Sn3CGe2 in P3m1, #156 by PBE => elastic constant C44 29.96 GPa
lithium iron telluride Li2FeTe2 in P-4m2, #115, +0.5% biaxial strain in the (001) plane by SevenNet-l3i5 (machine-learned potential) (remark: not the ground state) => strain energy 0.144 meV/atom, average in-plane normal stress (+ tensile, − compressive) 0.182 GPa
lead cadmium sulfide PbCdS2 in P4/mmm, #123 by r2SCAN+rVV10 => elastic constant C33 146.1 GPa, elastic constant C44 22.91 GPa
cobalt nickel silicide CoNi4Si10 in I4/m, #87, +1% biaxial strain in the (001) plane by GFN1-xTB (tight binding) => average volume per atom 15.0 Å³/atom
W2SeTe3 in P3m1, -2.4% biaxial strain in the (0001) plane by rev-vdW-DF2 => strain perpendicular to the (0001) plane 1.257 %
lithium scandium niobium nitride Li4ScNbN4 in P2/m, #10, -3% uniaxial strain along [100], other dimensions held by PBEsol => hole eff. mass (directional harmonic avg.) 0.465 m_0, strain energy 6.168 meV/atom, uniaxial normal stress (compression negative) -6.910 GPa
Nb4TiCN4 in R3m, #160 by PET-OMat-S (machine-learned potential) (remark: without LO-TO splitting) => highest phonon wavenumber at q = 0 (without LO–TO splitting) 653 cm^-1
sodium lithium fluoride Na5LiF6 in P-3m1, #164 by HSE06@PBE => calculated E_gap 8.35 eV
antiperovskite Co3ZnN by PET-OMat-S (machine-learned potential) => speed of sound (longitudinal, polycrystalline) 6.246 km/s, isotropic aggregate VS 3.436 km/s, Debye temperature (elastic) 520.7 K
Zr10AlSi6Sn in P-31m, #162 by AM05 => electronic density of states near the Fermi level (within about 0.4 eV) 0.617 states/eV per atom
cobalt nickel silicide CoNi2Si6 in Immm, #71, -0.75% biaxial strain in the (001) plane by PBEsol => calculated E_gap 0.00 eV
HfSnO4 in R-3m by r²SCAN => a-axis length 3.527 Å, unit-cell edge length c 18.02 Å, crystallographic density Dx 9.268 g/cc, average nearest-neighbour interatomic distance 2.174 Å, minimum Sn–neighbor distance d_min 2.177 Å
dipotassium sodium hexafluoroaluminate in Fm-3m, #225, -0.75% biaxial strain in the (111) plane by GLLB-SC (remark: doubtful) => hole eff. mass (directional harmonic avg.) 5.705 m_0
lithium vanadium oxide Li2VO3 in Cc, #9 by PBEsol => magnetic moment per atom 0.17 μ_B/atom
CdHgSTe in R3m, #160, +1.5% biaxial strain in the (0001) plane by PBE => a-axis length 4.530 Å, unit-cell edge length c 21.60 Å, crystallographic density Dx 6.135 g/cc, average nearest-neighbour interatomic distance 2.659 Å, shortest center-to-vertex distance in the S coordination polyhedron 2.548 Å, longest S–neighbour distance in the first coordination sphere 2.716 Å
Ag3Al5 intermetallic in Amm2, #38, +0.75% uniaxial strain along [001] by EAM (force field) => average volume per atom 16.7 Å³/atom